Computed values

Formula	Space group	Theory	Magnetic moment [μB/atom]
tetragonal CoPt₄	I4/m	revTPSS	0.60